* the reaction CH3CH2OH* → CH3CHOH* + H* on Ir(111) precovered with 1.9 (EtCp) per nm², 1.61 nm² cell: rev-vdW-DF2 (remark: not checked against measurements) reaction energy with each species adsorbed separately -0.03 eV
* the reaction BHOC(CF3)(CHC(CF3)(O))* → BOC(CF3)(CHC(CF3)(O))* + H* on Rh(100): rev-vdW-DF2 (remark: not checked against measurements) reaction energy with each species adsorbed separately -0.78 eV
* reaction Al(N(CH3)2)2Cl* → Al(N(CH3)2)Cl* + N(CH3)2* on Al/Cu-terminated η2-CuAl(001) (axes b < c < a): optB88-vdW//rev-vdW-DF2 (remark: this method puts whole depositions too far uphill) reaction energy with each species adsorbed separately 0.43 eV
* decomposition of adsorbed HCOOH to adsorbed HCO and adsorbed OH on Mo(110) with 5.3 preadsorbed I atoms per nm², cell cross-section 1.12 nm^2: optB88-vdW//rev-vdW-DF2 (remark: not checked against measurements; the layer rearranges into a higher form than its reference, and a lower one may exist) reaction energy with each species adsorbed separately -1.23 eV
* reaction Al(iPr-amd)(CH3)* → Al(iPr-amd)* + CH3* on Al-terminated NiAl(100), iPr-amd: N,N'-diisopropylacetamidinate: r2SCAN+rVV10//rev-vdW-DF2 (remark: this method puts whole depositions too far uphill) reaction energy with each species adsorbed separately 0.01 eV